YSH in P6₃/mmc, hexagonal, +2% biaxial strain in the (11-20) plane; r²SCAN; min. optical phonon freq. at Γ (imag. as negative): 114.2 cm⁻¹